MnP-type PtSi, (001) surface, film 9.0 angstroms in thickness by DFT-PBE -> mean NN distance 2.414 Å, film thickness (nucleus to nucleus) 8.017 Å, shortest interatomic contact 2.382 Å